DFT results

1. TiCu₂MgO₄ (P-6m2, No. 187): PBE unit cell dimension a 3.536 Å, c-axis lattice parameter 8.577 Å, crystallographic density Dx 4.706 g/cm³, mean nearest-neighbour distance 2.016 Å
2. ordered Sc₀.₅Al₀.₂₅Ga₀.₂₅N (Pm, No. 6): SevenNet-l3i5 (machine-learned potential) K0 148 GPa
3. Mn₃MoGe₄ (R3, No. 146): PBE magnetic moment 0.84 μ_B/atom
4. Mo₃W₂TaN₆ (P3m1, No. 156): PBE V/N 12.1 A^3/atom
5. β-Sn3N4 (P63/m): MACE-MPA-0 (machine-learned potential) G_VRH 36.59 GPa, E_Hill 100.2 GPa, stiffness matrix element C11 178.2 GPa, stiffness matrix element C12 103.3 GPa, stiffness matrix element C13 93.08 GPa, stiffness matrix element C33 223.8 GPa; vs experiment: Sn3N4 (γ, spinel, Fd-3m): shear modulus = 64 GPa (nanoindentation)
6. Ta₂TiSi₆ (C222, No. 21): PBE V/N 14.4 A^3/atom
7. cubic zinc sulphide, under biaxial strain of +1.6% in the (001) plane: PBEsol lowest optical-branch frequency at the BZ center (negative for an imaginary mode) 271.4 cm^-1, orientationally averaged electronic relative permittivity εr,∞ 6.080, n∞ (orientational average) 2.466; vs experiment: unstrained ZnS (zincblende, F-43m): electronic permittivity = 5, refractive index = 2.25 (at 10600 nm)
8. Sn₂CoAu (Pmma, No. 51): PET-OMat-S (machine-learned potential) G_VRH 34.14 GPa, E_Hill 90.88 GPa
9. Zn₃SnTe₄ (P4/mmm, No. 123): r2SCAN unit cell dimension a 4.194 Å, c-axis lattice parameter 11.68 Å, crystallographic density Dx 6.673 g/cm³, mean nearest-neighbour distance 2.840 Å, shortest Zn nearest-neighbour distance 2.795 Å, largest Zn–ligand distance in the first coordination shell 3.044 Å
10. AsTe (F-43m, No. 216): r2SCAN V/N 35.7 A^3/atom
11. zinc-blende cadmium(II) oxide: PBEsol calculated bandgap energy 0.00 eV; vs experiment: CdO (phase not stated): band gap = 0.84 eV (100 K, indirect, thermoreflectance)
12. WVO₅ (Pmc2₁, No. 26): PBE+U D(E) averaged from about 0.4 eV below to about 0.4 eV above EF 0.289 states/eV per atom